DFT results

1. Al₃CuIr₂Hf₃ in P31m, #157, Au substitutional on Ir, sublattice concentration 1/6: DFT-PBEsol substitution energy E_sub 0.85 eV
2. C15 NbCr2 in Fd-3m, Pb substituting for Cr, 1 in 16: r²SCAN-L (remark: doubtful: it includes the strain energy of another functional's geometry) substitution energy E_sub 1.92 eV
3. ScLaMg₆ in P4/mmm, #123, Zr substitutional on Sc, sublattice concentration 1/4: DFT-PBEsol substitution energy E_sub 0.54 eV
4. AlSr₂BaO₄F in I4/mcm, #140, Y substitutional on Sr, sublattice concentration 1/8: BLYP (remark: doubtful: it includes the strain energy of another functional's geometry) substitution energy E_sub 1.87 eV
5. Na2TlSbI6 in R3, Pb substituting for Na (site 1 of 2), 1 in 8: DFT-r2SCAN substitution energy E_sub 2.56 eV
6. BiMnMg₁₄ in P6̄m2, #187, Ca substitutional on Mg (next to 2 Bi and 10 Mg), sublattice concentration 1/42: SevenNet-l3i5 (machine-learned potential) substitution energy E_sub -0.40 eV
7. TlNaS₃ in Cm, #8, As substitutional on S (next to 2 S), sublattice concentration 1/18: MACE-MPA-0 (machine-learned potential) substitution energy E_sub -0.09 eV
8. Zn₂NiSc₃ in C2/m, #12, Fe substitutional on Ni, sublattice concentration 1/4: DFT-HSE06 substitution energy E_sub 1.73 eV
9. Pt₂HfS₃Se₃ in P3m1, #156, Br substitutional on S (site 1 of 3), sublattice concentration 1/12: r²SCAN+D3(BJ) substitution energy E_sub 1.01 eV
10. Au4Cu4Ge in I4/mmm, In substituting for Au, 1 in 12: DFT-HSE06 (remark: doubtful) substitution energy E_sub -0.06 eV
11. Ba3CaRu2O9 in P-3m1, Hf substituting for Ba (site 1 of 2), 1 in 6: MACE-MPA-0 (machine-learned potential) substitution energy E_sub -1.27 eV
12. Al₃P₂As in Cmc2₁, #36, Pb substitutional on Al (site 2 of 3), sublattice concentration 1/36: DFT (LDA) (remark: doubtful: it includes the strain energy of another functional's geometry) substitution energy E_sub 2.34 eV